According to PBE+D3(BJ), In$_3$Ga$_3$As$_2$P$_4$ (Cm, no. 8) (remark: doubtful: it includes the strain energy of another functional's geometry) has an energy of mixing from InGaAs2 and InGaP2 in the R3m structure of 3.911 meV/atom.